Calculated properties

| Crystal | Space group | Method | Average nearest-neighbor distance for zirconium atoms [Å] |
|---|---|---|---|
| Zr<sub>2</sub>BiNaO<sub>6</sub> | C2/m | DFT-PBE | 1.896 |